{"compound": "orthorhombic CaLaON", "space_group": "Pmma, orthorhombic", "method": "hybrid DFT (HSE06)", "calculated band-gap energy [eV]": 2.32}
{"compound": "orthorhombic Sc2Ni4Zn3", "space_group": "Cmce, orthorhombic", "method": "DFT (r2SCAN)", "bandwidth of hyperbolic dispersion [eV]": 0.00, "mean ε2 over 800–2500 nm (interband only, no Drude term)": 54}
{"compound": "rhombohedral AlTeS2", "space_group": "R-3m, rhombohedral", "method": "DFT (r2SCAN)", "sulfur electric field gradient (V_zz) [×10²¹ V/m²]": 5.45, "asymmetry parameter η of the S EFG tensor": 0.00, "absolute value of eQV_zz/h at the sulfur nucleus [MHz]": 9.14, "S NQR frequency ν_NQR (highest line) [MHz]": 4.57}
{"compound": "La4CoCu", "space_group": "P21/m", "method": "DFT (r2SCAN)", "E_form [eV/atom]": -0.03}
{"compound": "orthorhombic AuSn3Sb2", "space_group": "Immm, orthorhombic", "method": "r2SCAN+rVV10", "DOS at the Fermi level (SOC included) [per eV per atom]": 0.46}
{"compound": "CuAu-ordered CuInS2", "space_group": "P-4m2, tetragonal", "method": "DFT (r2SCAN)", "ab-plane hole mass [m_0]": 0.88, "hole eff. mass (c direction) [m_0]": 1.0, "experiment": "CuInS2 (roquesite, I-42d): hole mass 1.3 m_e (Hall effect)"}
{"compound": "MoOBr3", "space_group": "P21/c", "method": "r2SCAN+U+rVV10", "electron effective mass along the a axis [m_0]": 1.5}
{"compound": "rhombohedral Sn3PS4Cl3", "space_group": "R3, rhombohedral", "system": "119Sn Mössbauer parameters", "method": "r2SCAN+rVV10", "Sn isomer shift relative to CaSnO3 or SnO2 [mm/s]": 3.64, "Mössbauer quadrupole splitting of tin [mm/s]": 1.21, "tin electric field gradient (V_zz) [×10²¹ V/m²]": -14.0, "asymmetry parameter η of the Sn EFG tensor": 0.52}
{"compound": "tetragonal La2Pt4AgAs3", "space_group": "P-4m2, tetragonal", "method": "DFT (r2SCAN)", "average volume per atom [Å3/atom]": 20.0}
{"compound": "rhombohedral Y2Hf3Zn2", "space_group": "R3m, rhombohedral", "method": "DFT (r2SCAN)", "rigidity modulus [GPa]": 44.7, "elastic modulus (E) [GPa]": 113, "negative ratio of transverse to axial strain": 0.27, "density ρ [g/cm3]": 8.95, "bulk modulus [GPa]": 80.3, "A^U": 0.55}
{"compound": "orthorhombic Cs2KAm2Si4O14", "space_group": "Cmmm, orthorhombic", "method": "DFT (r2SCAN)", "Fermi-level DOS projected onto Am 6d orbitals (per eV per Am atom)": 0.004, "Fermi-level DOS projected onto Am 5f orbitals (per eV per Am atom)": 0.28, "Fermi-level DOS projected onto Si 3p orbitals (per eV per Si atom)": 0.001, "Fermi-level DOS projected onto O 2p orbitals (per eV per O atom)": 0.012}
{"compound": "Ni2Cu2Ga", "space_group": "C2/m", "method": "DFT (r2SCAN)", "nearest-neighbour Cu–Cu distance [Å]": 2.44, "nearest-neighbour Ni–Ga distance [Å]": 2.48}
{"compound": "tetragonal SrScIn2", "space_group": "P4/mmm, tetragonal", "method": "DFT (r2SCAN)", "plasma frequency ω_p [eV]": 4.25, "root mean square (RMS) electron velocity on the Fermi surface [×10⁵ m/s]": 5.79, "interconnect figure of merit ρλ [×10⁻¹⁶ Ω m²]": 17.0, "lowest plasma frequency ω_p [eV]": 3.77, "maximum plasma frequency [eV]": 4.46, "resistivity × MFP along the best axis [×10⁻¹⁶ Ω m²]": 15.3}
{"compound": "monoclinic Tl5CrSe4", "space_group": "C2/m, monoclinic", "method": "r2SCAN+rVV10", "average volume per atom [Å3/atom]": 27.7}
{"compound": "olivine-type CaMnGeO4", "method": "r2SCAN+U", "Pugh's ductility index (B/G)": 2.26, "longitudinal wave velocity [km/s]": 6.36, "speed of sound (transverse waves) [km/s]": 3.35, "mean sound velocity v_m [km/s]": 3.75, "Debye temperature [K]": 469, "κ_L,min [W/mK]": 1.3}
{"compound": "SrAuGa2Sn", "space_group": "Imm2", "method": "DFT (r2SCAN)", "DOS at E_F [per eV per atom]": 0.30}